Calculated properties

NaY4GaS4 (001) surface in I4/m by RPBE → adsorption energy of whole NH3 in RPBE -0.69 eV
ScNiAs in Pnma, (210) surface by RPBE → adsorption energy of whole NH3 in RPBE -0.80 eV
CaCoSi2 in P21/m, (100) surface by RPBE → adsorption energy of whole NH3 in RPBE -0.63 eV
Y5GaTe4 (31-2) surface in C2/m by RPBE → adsorption energy of whole NH3 in RPBE -0.74 eV
hexagonal Mn5Si3 (0001) surface by RPBE → adsorption energy of whole NH3 in RPBE -0.84 eV
LuNi4Ag (111) surface in F-43m by RPBE → adsorption energy of whole NH3 in RPBE -0.23 eV
La22YThOTe46 (001) surface in P1 by RPBE → adsorption energy of whole NH3 in RPBE -0.75 eV